* TaPt5 (Cmmm, #65): r2SCAN atomic volume 15.5 A^3/atom
* LuMgPO (R-3m): r2SCAN static relative permittivity 15.5